With SevenNet-l3i5 (machine-learned potential), we obtain for Fe2 Mn1 Ni9 in P-3m1 (under biaxial strain of -3% in the (0001) plane) a volume per atom of 10.6 A^3/atom.